DFT results

When tetragonal Cd3Zn2S3Te2 (I-4m2) is calculated with DFT (r2SCAN), the mean atomic volume is 26.5 Å^3/atom.